First-principles data

We ran HSE06 hybrid DFT on Mg on Al's site next to Mg on Al's site in rhombohedral LaAlO3 (R-3c) (remark: the host may rearrange around Mg_Al–Mg_Al(0); a level of Mg_Al–Mg_Al may be missing) and found that its binding energy of the complex (Mg_Al^0 + Mg_Al^0 → (Mg_Al-Mg_Al)^0, energy released on pairing) is 0.45 eV.